Computed values

Crystal; Symmetry; Method; Bulk modulus [GPa]
Rb2GeF6 (rubidium hexafluorogermanate); P-3m1, No. 164; r²SCAN+rVV10; 36
Li2GeF6; P42/mnm; r²SCAN+rVV10; 63
CsAg2TaSe4 (cesium silver tantalum selenide); Ama2, No. 40; r²SCAN+rVV10; 19
Cs2SnF6; P-3m1; r²SCAN+rVV10; 30